First-principles data

Mo3Au2N2 in P-3m1 | r²SCAN | bulk modulus B: 246 GPa
3R-silver cobalt oxide | r2SCAN+U | bulk modulus B: 188 GPa
Mo3OS5 in Cmc21 | r²SCAN | bulk modulus B: 43 GPa
Li4HfS4 in Pnma | r²SCAN | bulk modulus B: 33 GPa
LiTi3O2 in P63/mmc | r²SCAN | bulk modulus B: 132 GPa
Mo3AsTe3 in P63/m | r2SCAN+rVV10 | bulk modulus B: 74 GPa
triclinic La2W2O9 | r²SCAN | bulk modulus B: 103 GPa
tristrontium silicate (Sr3SiO5) in P4/ncc | r2SCAN+rVV10 | bulk modulus B: 70 GPa